Simulation summary

crystal	space group	system	method	formation energy E_f [eV]
BaSc2Pt2	I4/mmm	neutral Sc vacancy, 25-atom cell, from the pure elements	r2SCAN	1.58
CaLaPt2Ni6B2	P6/mmm	neutral La-on-Pt antisite, 36-atom cell, from the pure elements	r2SCAN	1.09
Li3Cs3As2	R-3m, no. 166	neutral vacancy on the Cs sublattice (VCs) (18-fold site), vs. pure elements, 32 atoms/cell	PBEsol	1.63
VMoW2Te8	P3m1, no. 156	neutral vanadium-on-W antisite (site 1 of 2), vs. pure elements, 36 atoms/cell	rVV10	-0.55